crystal  case  functional  remark  result
parallel bilayer of PtS2 on H-MoTe2 in AbA CaB stacking  stacking notation starts at the bottom, capitals mark anions, common in-plane lattice imposed on the layers  RPA@PBEsol on r2SCAN+rVV10 geometries  not checked against measurements; sensitive to the layer spacing, which this method didn't relax  stacking energy referenced to AbA BcA 16.55 meV per unit cell
parallel bilayer of SnS2 on H-MoTe2 in AbA AbC stacking  stacking notation starts at the bottom, capitals mark anions, common in-plane lattice imposed on the layers  rev-vdW-DF2  not checked against measurements; rough, as the gap is nearly or fully closed; sensitive to the choice of valence shells  stacking energy referenced to AbA BcA 94.57 meV per unit cell; van der Waals gap (distance between facing atomic planes) 3.838 angstrom
parallel bilayer of MgCl2 on H-MoTe2 midway between AbA BcA and AbA CaB stacking  stacking notation starts at the bottom, capitals mark anions, common in-plane lattice imposed on the layers  optB86b-vdW  not checked against measurements; sensitive to the choice of valence shells  stacking energy referenced to AbA BcA 13.08 meV per unit cell; van der Waals gap (distance between facing atomic planes) 3.517 angstrom
parallel bilayer of HfS2 on H-MoTe2 midway between AbA BcA and AbA CaB stacking  stacking notation starts at the bottom, capitals mark anions, common in-plane lattice imposed on the layers  r2SCAN+rVV10  not checked against measurements; rough, as the gap is nearly or fully closed  stacking energy referenced to AbA BcA 25.84 meV per unit cell; van der Waals gap (distance between facing atomic planes) 3.432 angstrom; potential step (top vacuum minus bottom vacuum) -109.5 mV
bilayer of PtSSe (S-Pt-Se from the bottom) on H-MoTe2 in AbA CaB stacking  stacking notation starts at the bottom, capitals mark anions, common in-plane lattice imposed on the layers  HSE06-D3(BJ) on r2SCAN+rVV10 geometries  not checked against measurements; sensitive to the layer spacing, which this method didn't relax  stacking energy referenced to AbA BcA 38.57 meV per unit cell
parallel bilayer of CdI2-type ZnCl2 on H-MoTe2 midway between AbA BcA and AbA CaB stacking  stacking notation starts at the bottom, capitals mark anions, common in-plane lattice imposed on the layers  optB86b-vdW  not checked against measurements; sensitive to the choice of valence shells  stacking energy referenced to AbA BcA 15.19 meV per unit cell; van der Waals gap (distance between facing atomic planes) 3.479 angstrom